DFT results

Q: What does r2SCAN meta-GGA give for an O atom (neighbours Ga at 1.84 Å (which has 3 O), Zn at 1.90 Å (4 O), In at 2.08 Å (5 O); 2.02 Å from the defect) at an O vacancy holding one H (charge +1; as H on metal; the missing O was bonded to 2 In and 2 Ga; nearest metals Ga at 1.8 Å, Ga at 2.1 Å, In at 2.5 Å, In at 2.5 Å and Zn at 3.2 Å) in amorphous In-Ga-Zn-O (In:Ga:Zn = 4:2:3) (remark: such values missed their lab check; a learned potential made the glass)?
A: The ¹⁷O quadrupole coupling C_Q (eQV_zz/h) is 5.53 MHz and the η_Q is 0.22.

Q: What does r2SCAN meta-GGA give for an O atom (bonded to 1 Ga and 2 Zn; 2.68 Å from the defect) at an O vacancy holding one H (charge -1; as H on metal; the missing O was bonded to 1 Ga and 2 Zn; nearest metals Zn at 1.9 Å, Ga at 2.0 Å, Zn at 2.1 Å, Ga at 2.6 Å and Zn at 2.9 Å) in amorphous InGaZnO4 (remark: such values missed their lab check; a learned potential made the glass; metals trap two of the electrons, and in HSE06 such forms are almost never as stable as charge +1; includes a lasting rearrangement of the glass)?
A: The ¹⁷O quadrupole coupling C_Q (eQV_zz/h) is 4.99 MHz and the η_Q is 0.17.

Q: What does LAK on r2SCAN geometries give for an O atom (bonded to 1 In, 1 Ga and 2 Zn; 3.34 Å from the defect) at interstitial H (charge +1; as a hydroxyl; nearest metals In at 2.6 Å, In at 2.8 Å, Ga at 2.8 Å, In at 2.9 Å and Ga at 3.1 Å) in amorphous In-Ga-Zn oxide (In:Ga:Zn = 2:1:1) (remark: such values missed their lab check; a learned potential made the glass)?
A: The ¹⁷O quadrupole coupling C_Q (eQV_zz/h) is -1.63 MHz.

Task: estimate the HSE06 on r2SCAN geometries result for an O atom (bonded to 2 In and 2 Zn; 2.72 Å from the defect) at an O vacancy holding two H (charge +2; as one H on metal and a hydroxyl; the missing O was bonded to 2 In and 1 Zn; nearest metals Zn at 1.9 Å, In at 2.0 Å, In at 2.3 Å, In at 3.2 Å and In at 3.4 Å) in a-In-Zn-O (cation ratio In:Zn = 1:1) (remark: such values missed their lab check; a learned potential made the glass; the sign means little, as η is near 1).
Answer: ¹⁷O quadrupole coupling C_Q (eQV_zz/h) 0.83 MHz

Task: estimate the LAK on r2SCAN geometries result for an O atom (bonded to 2 In and 1 Zn; to 3 In and 1 Zn without the defect; 2.67 Å from the defect) at an O vacancy holding one H (charge -1; as H on metal; the missing O was bonded to 3 In; nearest metals In at 2.0 Å, In at 2.0 Å, In at 2.2 Å, In at 3.3 Å and In at 3.8 Å) in a-In-Zn-O (cation ratio In:Zn = 2:1) (remark: such values missed their lab check; a learned potential made the glass; the structure isn't a minimum in HSE06; it may ionize in a larger cell; metals trap two of the electrons, and in HSE06 such forms are almost never as stable as charge +1; includes a lasting rearrangement of the glass).
Answer: ¹⁷O quadrupole coupling C_Q (eQV_zz/h) -2.65 MHz

Q: What does LAK on r2SCAN geometries give for an O atom (bonded to 3 In and 1 Ga; 2.92 Å from the defect) at an O vacancy holding one H (charge -1; as H on metal; the missing O was bonded to 4 In; nearest metals In at 1.7 Å, In at 1.9 Å, In at 2.2 Å, In at 3.1 Å and In at 3.7 Å) in amorphous In-Ga-Zn-O (In:Ga:Zn = 10:1:1) (remark: such values missed their lab check; a learned potential made the glass; it may ionize in a larger cell; metals trap two of the electrons, and in HSE06 such forms are almost never as stable as charge +1)?
A: The ¹⁷O quadrupole coupling C_Q (eQV_zz/h) is 2.69 MHz.

Task: estimate the r2SCAN meta-GGA result for an O atom (bonded to 2 In and 2 Zn; 3.76 Å from the defect) at an O vacancy holding one H (charge +1; as H on metal; the missing O was bonded to 2 In and 2 Zn; nearest metals Zn at 1.9 Å, In at 2.0 Å, In at 2.2 Å, Zn at 2.4 Å and Zn at 3.0 Å) in amorphous In-Ga-Zn-O (In:Ga:Zn = 5:1:6) (remark: such values missed their lab check; a learned potential made the glass; the sign means little, as η is near 1).
Answer: ¹⁷O quadrupole coupling C_Q (eQV_zz/h) 2.65 MHz and η_Q 0.96

Q: What does r2SCAN meta-GGA give for an O atom (bonded to 1 In and 3 Zn; 2.87 Å from the defect) at an O vacancy (charge +2; the missing O was bonded to 2 In and 2 Zn; nearest metals In at 2.1 Å, Zn at 2.6 Å, Zn at 2.6 Å, In at 2.7 Å and Zn at 3.2 Å) in a-In-Zn-O (cation ratio In:Zn = 1:3) (remark: such values missed their lab check; a learned potential made the glass; includes a lasting rearrangement of the glass; the sign means little, as η is near 1)?
A: The ¹⁷O quadrupole coupling C_Q (eQV_zz/h) is -2.08 MHz and the η_Q is 0.97.